DFT results

## low-density amorphous InGaZnO4 (4.75 g/cm³), O atom (bonded to 3 In and 1 Zn; 3.02 Å from the defect) at an O vacancy holding one H (charge +1; as H on metal; the missing O was bonded to 1 In, 1 Ga and 1 Zn; nearest metals In at 2.0 Å, Zn at 2.0 Å, Ga at 3.4 Å, In at 3.6 Å and Zn at 4.1 Å)
DFT (r2SCAN) results
remark: not checked against measurements; a learned potential made the glass; without the cell's charged background, about 0.2 eV higher per unit of positive charge; with the core hole its sign may differ
initial-state O 1s core-level binding energy shift relative to the O average in the defect-free film: 0.00 eV
O 1s BE shift (initial state only, same atom, defective minus pristine): 0.00 eV

## amorphous SiO_x (x = 1.75) in a supercell of composition Si40O70, one Ar atom, deepest energy well in a single cell, centered 3.44 Å from the closest atom of the undisturbed matrix, with a closest contact of 3.44 Å between Ar and O
r2SCAN on r2SCAN+rVV10 geometries results
remark: not checked against measurements; the glass is a bond-switching model
solution energy (relative to the free gas, negative if bound): -0.09 eV

## SiCl3 adsorbed on Si-terminated ZrSi2(021) (axes c < a < b)
optB88-vdW//rev-vdW-DF2 results
remark: the same calculation in rev-vdW-DF2 missed its lab check
E_f [HCl(g)/SiH4(g)/H2(g) reference]: -3.64 eV

## cyclo[CH(SiH)CHCHCHCH]* -> cyclo[CH(Si)CHCHCHCH]* + H* on Si-terminated NiSi2(111)
harmonic transition-state theory on r2SCAN+rVV10//rev-vdW-DF2 results
remark: the same calculation in rev-vdW-DF2 missed its lab check on barriers
decadic logarithm of the forward rate coefficient in s⁻¹ at 200 °C: 4.8
decadic logarithm of the forward rate coefficient in s⁻¹ at 300 °C: 6.3
decadic logarithm of the forward rate coefficient in s⁻¹ at 400 °C: 7.3
log10 of the backward rate constant in site⁻¹ s⁻¹ at 300 °C and unit coverages: 7.0

## an isolated pair of neutral Y and Tl atoms, lowest electronic state found, head-on collision, by centre-of-mass energy
scalar-relativistic CCSD(T) results
remark: not checked against measurements; lacks spin-orbit coupling, which matters here
r_min at 10 eV: 1.871 angstrom
r_min at 30 eV: 1.573 angstrom
r_min at 100 eV: 1.248 angstrom

## solid Mo(C5Me5)(CH2SiMe3)O2 (CH2SiMe3 has SMILES C[Si](C)(C)[CH2-]), molecular crystal, space group Pnma, 4 formula units per primitive cell, hypothetical packing copied from the W analogue
r2SCAN-D4//rev-vdW-DF2 results
remark: the same calculation in rev-vdW-DF2 missed its lab check on differences between like compounds
ΔE_sub (static, no vibrations): 113.1 kJ mol⁻¹
enthalpy of sublimation at 298 K, estimated as the static sublimation energy minus 2RT: 108.2 kJ mol⁻¹
D4 dispersion contribution to the static sublimation energy: 71.3 kJ mol⁻¹

## CH3CHCH2* on Rh(211)
detailed balance with unit sticking on r2SCAN+rVV10//rev-vdW-DF2 results
remark: the same calculation in rev-vdW-DF2 missed its lab check on binding energies; the slab's lower magnetic state isn't used
log₁₀ of the desorption rate coefficient in s⁻¹ at 200 °C: -3.3
log₁₀ of the desorption rate coefficient in s⁻¹ at 300 °C: 0.3
log₁₀ of the desorption rate coefficient in s⁻¹ at 400 °C: 2.7

## unsupported (11-20) nanosheet of 10 cation layers taken from the wurtzite polymorph of ZnO (P6_3mc), after adsorption of 1 NH3 per 29 Å² on each of the two surfaces
one-shot HSE06 on r2SCAN+rVV10 orbitals and geometries results
remark: not checked against measurements; sensitive to the arrangement of H
ΔIP vs. bare film (bulk VBM reference, mean of both surfaces): -1.94 eV

## Ca3Ir4Ge4 (I-43m), r2SCAN structure
r2SCAN + Boltzmann transport with a constant mean free path results
remark: this method missed its lab check; the bands' parts of the mean Hall coefficient nearly cancel, so unequal scattering could change even its sign
apparent charge-carrier density from the modulus of the mean Hall constant at 295 K: 3.08 ×10²² cm⁻³
ratio of Hall mobility to mean free path (in nm) at 295 K: 0.667 cm²/(V s)

## amorphous In-Ga-Zn-O (In:Ga:Zn = 5:1:3), In atom (bonded to 5 O; 3.42 Å from the defect) at an O vacancy holding one H (charge +1; as H on metal; the missing O was bonded to 3 In and 1 Zn; nearest metals In at 2.0 Å, In at 2.4 Å, In at 2.5 Å, Zn at 2.9 Å and In at 3.4 Å)
DFT (r2SCAN) results
remark: such values missed their lab check, which had only other elements; a learned potential made the glass; the structure isn't a minimum in HSE06
¹¹⁵In quadrupolar coupling constant C_Q: 229 MHz
quadrupolar asymmetry parameter η_Q: 0.80

## Cu2O(100) with 5.6 bridging OH per nm² (a model of copper's native oxide), reaction O-H* + HfCl4 → O-HfCl3* + HCl at a full inhibitor layer of butanethiol (bound by BuSH + OH* → C4H9S* + H2O; 5.6 per nm²), less one molecule per cell,, 1.43 nm² cell, gas at 10 Pa
transition-state theory on HSE06-D3(BJ)//r2SCAN+rVV10 results
remark: not checked against measurements; with estimated vibrations
log10 of the site-normalised net rate (s⁻¹) at 150 °C, parallel reactions not considered: -4.6
log10 of the site-normalised net rate (s⁻¹) at 250 °C, parallel reactions not considered: -3.8
log10 of the site-normalised net rate (s⁻¹) at 350 °C, parallel reactions not considered: -3.3

## cubic GaSb, B_Sb, -2 charge state, 1 × 10²⁰ defects per cm³, excluding phonon scattering by free carriers
HSE06 (partly with r2SCAN force constants) + T-matrix and Boltzmann transport results
remark: the same calculation in r2SCAN missed its lab check on dopants that give free carriers; the defect's scattering is probably a little low
reduction in lattice thermal conductivity at 300 K: 37 %
additional thermal resistivity at 300 K: 15 m K/kW

## a Si dangling bond (backed by three Si) near the interface of SiO2 on Si0.75Ge0.25(001) strained to Si, 0.8 Å into the Si0.75Ge0.25 from interface 2, total charge 0, reaction: Si-H + HF → Si-F + H2
HISS results
remark: one path at one site in one model; not checked against measurements
initial-state energy relative to the isolated neutral passivated site and gas-phase HF: 0.10 eV
TS energy vs. isolated neutral passivated site + HF(g): 1.76 eV
ΔE of the final state (reference: passivated site alone at q = 0 and free HF): -0.19 eV
E(separated products) − E(separated reactants): -0.76 eV

## neutral C atom interacting with a neutral Cl atom in vacuum, screened-to-unscreened ratio of the internuclear potential, for the lowest state found
scalar-relativistic r2SCAN results
remark: not checked against measurements
screening function at an interatomic distance of 0.8 Å: 0.0370
screening function at an interatomic distance of 0.9 Å: 0.0231
screening function at an interatomic distance of 1 Å: 0.0132
screening function at an interatomic distance of 1.1 Å: 0.00640
screening function at an interatomic distance of 1.2 Å: 0.00186
screening function at an interatomic distance of 1.3 Å: -0.00109

## the aqueous cleavage of the Sn-O bond of Sn(OH)3-OGa(OH)2(H2O) (a cluster model of an oxide of In, Ga, Zn or Sn, such as IGZO or ITO) by OH⁻, 3 further explicit waters, etchant at 1 mol/L, hydrolysis
ωB97M-V/SMD//B3LYP-D4 results
remark: this method missed its lab check; the change with temperature is unreliable; the metal has fewer neighbors than in many solids, so may react far more easily than its film; the metal may hold too few waters; ωB97M-V's barriers on metals are below measured ones; forms with a further bridge, which can be much lower, were left out
Gibbs free energy barrier at 80 °C (largest rise from the reactants or any preceding minimum): 47.1 kJ mol⁻¹
log10 of the pseudo-first-order Eyring rate constant per bond in s⁻¹ at 80 °C and 1 mol/L etchant: 5.9

## bare α-Al2O3(0001), reacted Cl2 (split into Cl (on O) and Cl (on Al)), coverage 0.73 per nm²
r2SCAN on r2SCAN+rVV10 geometries results
remark: other products may be lower
vacuum level with the adsorbate relative to that of the adsorbate-free surface: 0.94 eV